Calculated properties

We ran rev-vdW-DF2 on the elementary step MoF2* + H* → MoF* + HF* on Mo(321) (remark: this method puts whole depositions too far uphill) and found that its reaction energy (each species adsorbed separately) is 1.47 eV.